When MoMnO4F2 (space group P1) is calculated with r²SCAN+U, the mean atomic volume is 11.8 Å³ per atom.
We ran DFT (r2SCAN) on WZnRa2O6 (space group P6_3mc) and found that its net magnetic moment μ is 0.00 Bohr magnetons per atom.